r2SCAN+rVV10 predicts that a surface Ga atom (bonded to 2 As, and to O of the adsorbate; 0.5 Å below the adsorbate-free surface's top heavy atom) beside reacted H2O2 (split into H2O (on Ga) and O (on As and Ga)) on clean (110)-oriented GaAs surface (surface concentration Γ = 0.74 nm⁻²) (remark: other products may be lower) has a shortest bond length Ga-As of 2.37 Å, a longest bond length Ga-As of 2.39 Å and a bond length Ga-O (to the adsorbate) of 1.82 Å.